VRu₄Si₃(100) surface [No. 123] was studied in RPBE (remark: on the VRu2Si side of (100), next to Ru and V, at a higher saddle than the lowest, with the bond at 1.24 Å), where its transition-state energy ETS for dissociative adsorption of H₂ with the RPBE functional equals 0.00 eV.